Formula; Space group; System; experimental value; Theory; Remark; Result
PdFe; Pm-3m; -; -; EAM (force field); not the ground state; bulk modulus B0 170 GPa
gallium aluminum phosphide GaAlP2; R3m, no. 160; in the GaAlAs2 lattice; -; DFT-PBEsol; -; bulk modulus B0 49 GPa
paraelectric lithium niobate; R-3c, no. 167; under 6 GPa; -; DFT-PBEsol; -; volumetric strain -3.548 %
Pd2GeSi; P21/m, no. 11; -; -; RPBE; -; N(E) within ~0.2 eV of EF 0.281 states/eV per atom
hafnium palladium nickel silicide HfPd2NiSi4; Pm, no. 6; -; -; PET-OMat-S (machine-learned potential); -; average volume per atom 15.1 Å^3/atom
β-tin monosulfide; Cmcm, no. 63; uniaxial strain ε = +1.6% along [001]; unstrained SnS (herzenbergite, Pnma): density 5.2 g/cm³ (from X-ray cell); rev-vdW-DF2; -; "unit cell dimension a 4.056 Å; b lattice parameter 11.49 Å; cell parameter along the c axis 4.167 Å; density 5.156 g/cc; average nearest-neighbor distance 2.601 Å; minimum first-shell coordination distance d_min of S 2.601 Å"
beta-AlNi; -; -; -; DFT-PBEsol; without LO-TO splitting; highest phonon wavenumber at q = 0 (without LO–TO splitting) 303 cm-1
BeSiCO; Amm2; -; -; MACE-MPA-0 (machine-learned potential); -; average volume per atom 9.4 Å^3/atom
Fe2PtNi intermetallic; Pmmm, no. 47; -; -; SevenNet-l3i5 (machine-learned potential); doubtful: it relaxed to a cell whose proportions differ from the given one's by over 8%; average volume per atom 12.8 Å^3/atom
SiO2; Cc; -; -; DFT-PBEsol; doubtful; hole effective mass (harmonic mean over directions) 2.485 mₑ
sodium cesium telluride NaCsTe; P4/nmm, no. 129; -; -; PBE+SOC; without LO-TO splitting; highest phonon wavenumber at q = 0 (without LO–TO splitting) 177 cm-1
magnesium cadmium selenide Mg5Cd3Se8; P222, no. 16; -; -; HSE06@PBE; -; calculated direct band gap 2.649 eV